crystal & case & method & remark & result \\
\hline
Ga-Zn-O in the amorphous phase (Ga:Zn at. ratio 1:2) & Ga atom (bonded to 4 O; 3.57 Å from the defect) at an O vacancy (charge 0; the missing O was bonded to 1 Ga and 2 Zn; nearest metals Ga at 1.5 Å, Zn at 1.6 Å, Zn at 2.0 Å, Ga at 3.1 Å and Zn at 3.6 Å) & r2SCAN & not checked against measurements; a learned potential made the glass; with the core hole its sign may differ & initial-state Ga 1s binding-energy shift (relative to its element's mean in the defect-free film) -0.19 eV; initial-state Ga 1s binding-energy shift (relative to the same atom without the defect) -0.09 eV \\
atomic F adsorbed on hydroxylated wurtzite ZnO(0001), with 5.6 bridging OH per nm² & coverage 0.92 per nm² & rev-vdW-DF2//r2SCAN+rVV10 & not checked against measurements; a self-trapped state could be lower; the gap nearly closes, so it's sensitive to the cell and method; the slab has an unscreened polarization field & adsorption energy (negative if bound) -3.23 eV; adsorption energy (against half a free F2 molecule) -2.06 eV \\